First-principles data

PBE0-D3(BJ)//ωB97X-D3(BJ) predicts that the reactant complex of the gas-phase abstraction Ti(CH3)Cl3 + O → Ti(CH2)Cl3 + OH (triplet) (remark: not checked against measurements) has an enthalpy at 298 K relative to the separated reactants of -134.1 kJ/mol.
DD-r2SCAN gives a nearest-neighbor In_Si–Ga_Si pair in silicon (μ_tot(q = -1) = 1 μB, μ_tot(q = -2) = 0 μB) (remark: the pair isn't bound at some charges; from an extrapolated curve; such barriers missed their lab check, and real ones can be far lower) a classical capture barrier from the configuration-coordinate curves (hole capture at charge -2) of 2.45 eV.
r2SCAN+rVV10 on r2SCAN geometries gives Ni interstitial in a-Nb2O5 (cell average, taking the minimum-energy configuration from each cell) (remark: not checked against measurements; a learned potential made the glass) a transition level above valence band (+3/+2) of 1.05 eV.
rev-vdW-DF2 predicts that an ordered monolayer of the carboxylic acid C8H8O2 (R-COOH → RCOO* + ½ H2, R = benzyl) on bare Ru(0001) (3.97 molecules per nm², 2 per cell) has a mean number of bonds to the surface of 2 per molecule and a mean bond length from the molecule's O to the surface's Ru of 2.08 Å.